Computed values

Within RPBE//rev-vdW-DF2, the reaction Al(CH3)ClF* → AlClF* + CH3* on Al/Rh-terminated RhAl(110) is found to have an activation energy (E$_{a}$) relative to the adsorbed reactant state of 0.34 eV and a transition-state energy relative to the gas-phase reactant of -0.65 eV.
Within optB88-vdW//rev-vdW-DF2, I transfer from adsorbed cyclo[CH(SiI$_{3}$)CHCHCHCH] to the Si-terminated tetragonal MoSi$_{2}$(112) surface to form adsorbed cyclo[CH(SiI$_{2}$)CHCHCHCH] (remark: the same calculation in rev-vdW-DF2 missed its lab check; the barrier may be too low, as DFT didn't follow the whole path) is found to have an activation energy (E$_{a}$) relative to the adsorbed reactant state of 0.40 eV and a transition-state energy relative to the gas-phase reactant of -1.83 eV.
monoclinic ZrO$_{2}$, space group P21/c, doped with aluminum (6.25% of cation sites) and containing 1.56% compensating oxygen vacancies (σ = 0, single SQS configuration, Zr$_{30}$Al$_{2}$O$_{63}$) was studied in r2SCAN+rVV10, where its mass density equals 5.660 g/cm³ and its effective polar vibrational mode frequency equals 351 cm-1.
Within PBEsol + defect scattering theory, off-center F on Nb's site in Al3Nb (space group I4/mmm) (D022 structure) (remark: not checked against measurements; only the initial slope, as a whole at.% may add far less; may not be converged with the cell's size) is found to have a direction-averaged residual resistivity per atomic percent in the dilute limit of 102 μΩ cm per at.%.
Within r2SCAN+rVV10, one CO molecule in hydrogenated amorphous silicon carbon nitride (SiCN:H) with 21 at.% H (model composition Si$_{46}$N$_{32}$C$_{26}$H$_{28}$) (remark: not checked against measurements; the glass is a bond-switching model; for the intact gas, which may also react with the glass; may be too low, as a cell with no path isn't counted; in some cells the gas reacts beyond the saddle, or counted from a lower form of the glass) is found to have an activation energy for diffusion, from the most stable site to the top of the easiest path through the glass (median of 3 cells) of 1.70 eV and an E$_{diff}$ incl. ZPE (top of easiest path through the glass vs. lowest site, median of 3 cells) of 1.75 eV.
Within r2SCAN+rVV10//rev-vdW-DF2, the reaction IrO(chd)* → Ir(chd)* + O* on Ir(111) (chd: 1,3-cyclohexadiene) (remark: the same calculation in rev-vdW-DF2 missed its lab check) is found to have an activation energy (E$_{a}$) relative to the adsorbed reactant state of 0.51 eV.
the removal of one fluorine atom from an isolated MoH$_{2}$F$_{2}$ molecule to leave MoH$_{2}$F was studied in CCSD(T)//ωB97X-D3(BJ) (remark: not checked against measurements; a ground state's spin is unsure), where its bond strength (BDE, 0 K) equals 5.37 eV.
Within HSE06-D3(BJ)//r2SCAN+rVV10, the reaction O-H* + MoCl5 → O-MoCl4* + HCl at a full inhibitor layer of 1,3-diisopropylimidazol-2-ylidene (bound by IiPr → IiPr*; 0.9 per nm²) on amorphous Al$_{2}$O$_{3}$ with 7.2 OH/nm² (A = 1.11 nm² per cell) (remark: not checked against measurements; one patch of a glass that a learned potential made; the slab has a lower form) is found to have an energy of the transition state with respect to the separated reactants of -1.60 eV, a barrier height measured from the adsorbed state of 0.58 eV, a shift of the transition-state energy by the inhibitor, inhibited less uninhibited surface, each at its best site of -0.16 eV, an energy change of reaction from isolated reactants to adsorbed products of -2.69 eV and a reaction energy including product desorption, relative to the separated reactants of -2.27 eV.
an isolated slab with 10 metal-atom layers built from bulk P21/c HfO$_{2}$ in the ($\bar{1}$11) orientation (zero adsorbate coverage) was studied in r2SCAN+rVV10 (remark: not checked against measurements; the k-mesh can miss a band edge), where its mean electron affinity χ of the two faces, referenced to the bulk conduction band minimum equals 2.74 eV.
Within HSE06+D3(BJ)//r2SCAN+rVV10, a 4-atom Ta cluster on bare Si(100), with buckled dimers (p(2×2)) (lowest form found, unreacted with the surface) (remark: the same calculation in r2SCAN+rVV10 missed its lab check; may include a change of the surface itself; an atom lies within the surface; the program warned about an electronic state; the flat form isn't level) is found to have an average adatom–adatom binding energy per atom of the cluster, isolated-adatom reference (positive = attractive) of 0.66 eV.
TaN (space group P-6m2) (WC-type structure, in tension along [10-10], other stresses relaxed) was studied in r2SCAN meta-GGA (remark: not checked against measurements), where its engineering tensile strain at peak stress equals 20 %.
An N atom (in C2H8NSi; bonded to 2 C and Si; accepting an H bond from O) of the adsorbed product of the step O-SiH(NMe2)2* → O-SiH2(NMe2)* + MeN=CH2 (earlier: SiH(NMe2)3 binds at O-H and loses NMe2 as HNMe2) on amorphous SiO$_{2}$ with 4.1 OH groups/nm² (coverage 0.69 × 10¹⁴ cm⁻²) was studied in HSE06 ΔSCF on r2SCAN+rVV10 geometries (remark: its lab check passed, but had no case like this; one small patch, and a learned potential made the glass; the surface is metastable, as it has a lower form; the product may have lower forms), where its E$_{B}$(N 1s) (adsorbate-free surface E$_{vac}$ = 0, calibrated to one experimental line) equals 404.86 eV.
Within PBE0-D3(BJ)//ωB97X-D3(BJ), the gas-phase silylation reaction SiF$_{4}$ + Si$_{2}$H$_{6}$ → SiH$_{3}$SiF$_{3}$ + SiH$_{3}$F (remark: not checked against measurements) is found to have a ΔH‡(298 K) relative to separated reactants on the singlet surface of 223.0 kJ mol⁻¹.
the gas-phase reaction SbCl2(OMe) → SbCl2 + OMe was studied in a collision-limit estimate on CCSD(T)//PBE0-D3(BJ) (remark: not checked against measurements), where its log10 of the upper limit to the high-pressure-limit rate constant (s⁻¹) at 200 °C equals -15.4, its log10 of the upper limit to the high-pressure-limit rate constant (s⁻¹) at 300 °C equals -9.5 and its log10 of the upper limit to the high-pressure-limit rate constant (s⁻¹) at 400 °C equals -5.3.
Within r2SCAN meta-GGA, a substitutional fluorine impurity (F_O) in amorphous In-Ga-Zn-O of composition In:Ga:Zn = 5:1:6 (charge +1, as a fluoride ion, with F bonded to Zn at 1.98 Å, Zn at 2.19 Å, In at 2.30 Å) (remark: a learned potential made the glass) is found to have a highest harmonic vibrational frequency of the defect atoms (host fixed) of 405 cm-1 and a Bader charge of that F of -0.81 e.
XeF$_{2}$ adsorption on Si$_{0.5}$Ge$_{0.5}$(100), each dimer OH-terminated at Si and H-terminated at Ge, in an alternating (zigzag) arrangement along the row (molecular adsorption, coverage 0.82 nm⁻²) was studied in r2SCAN+rVV10 (remark: one random arrangement of the alloy; at best metastable, as a reacted form is lower in r2SCAN+rVV10), where its energy cost of deforming the surface to its adsorbed geometry equals 0.05 eV, its E(adsorbate in adsorbed geometry) − E(relaxed free adsorbate) equals 0.01 eV, its interaction energy between the deformed adsorbate and the deformed surface equals -0.50 eV, its E$_{c}$^nl contribution to E$_{ads}$ equals -0.17 eV, its ZPE change on adsorption equals 0.01 eV and its highest harmonic wavenumber of the adsorbate equals 541 cm-1.
Within r2SCAN meta-GGA, sulfur at the coincidence-lattice interface of molybdenum (110) with the (0001) face of β-phase Si$_{3}$N$_{4}$ (most compressed Mo site, solute density 1/1.05 nm⁻², coincidence cell 15:2, twist 19.5°, ε(Si$_{3}$N$_{4}$) = 3.6%, 1.5%) (remark: not checked against measurements; an idealized interface, with no sites tried inside the Si3N4) is found to have an E$_{seg}$ relative to a substitutional site in bulk Mo (negative if bound) of -1.20 eV.
Within DFT-LDA, an R-type MoS$_{2}$ homobilayer with AbA BcB stacking (strain: -4% biaxial, stacking order: bottom → top, anions: uppercase) (remark: not checked against measurements) is found to have an absolute VBM position (referenced to the vacuum above) of -5.998 eV and a CBM energy referenced to the top-surface vacuum level of -4.591 eV.
Within r2SCAN+rVV10, the short-circuited WN/wz-GaN/WN heterostructure (N-terminated electrodes, all layers (0001)-oriented) (idealized single-domain stack with sharp interfaces, film of 8 cation planes, its in-plane lattice imposed on WN (NiAs prototype)) (remark: the same calculation in HSE06 missed its lab check; an electrode reconstructed; in GaN, electron barriers came out too high and hole barriers too low) is found to have an electron barrier Φ$_{e}$ at the interface with negative bound polarization charge of 1.58 eV, an electron barrier height for polarization directed toward the interface of 1.65 eV, a hole injection barrier at the electrode from which the polarization points away of 0.75 eV and a Φ$_{p}$ (P pointing toward the interface) of 0.68 eV.
SiHCl adsorbed on W(110) was studied in rev-vdW-DF2 (remark: some starts fell apart, so it may be short-lived), where its closest Si(ads)–W(surf) contact equals 2.46 Å, its closest H(ads)–W(surf) contact equals 1.83 Å, its Si–H bond length in the adsorbate equals 1.74 Å and its Si–Cl bond length in the adsorbate equals 2.07 Å.
Within RPBE//rev-vdW-DF2, the reaction Ti(CH3CH(CH3)O)4* → Ti(CH3CH(CH3)O)3(CH3C(CH3)O)* + H* on Al-terminated γ-TiAl(110) is found to have an activation energy (E$_{a}$) relative to the adsorbed reactant state of 1.73 eV and a transition-state energy relative to the gas-phase reactant of 1.19 eV.
A Ga atom (bonded to 6 O at 1.91 to 2.12 Å) in amorphous InGaO_x (In/Ga = 1/1) (quenched structure 2, no defects) was studied in HSE06 on r2SCAN geometries (remark: such values missed their lab check; a learned potential made the glass), where its nuclear quadrupole coupling constant C_Q of ⁷¹Ga equals 7.8 MHz.
The reaction Ru(tmm)(CO)3 → C7H5O3Ru* + H* (by C-H scission; Ru(tmm)(CO)3 = tricarbonyl(trimethylenemethane)ruthenium) at a full inhibitor layer of butylamine (bound by BuNH2 → C4H10N* + ½ H2; 2.5 per nm²) on clean Ru(0001) surface (A = 1.57 nm² per cell) was studied in r2SCAN+rVV10 (remark: not checked against measurements; the inhibitors move aside, over an unknown barrier), where its energy of the transition state with respect to the separated reactants equals -0.30 eV, its barrier height measured from the adsorbed state equals 0.33 eV, its shift of the transition-state energy by the inhibitor, inhibited less uninhibited surface, each at its best site equals 3.33 eV and its energy change of reaction from isolated reactants to adsorbed products equals -0.72 eV.
Within PBE0-D3(BJ), the gas-phase reaction Cu(NMe2) → CuH + MeN=CH2 (remark: not checked against measurements) is found to have a ΔH‡ (298 K), one step of 139.3 kJ mol⁻¹ and a one-step activation entropy at 298 K and 1 bar of 3 J/(mol K).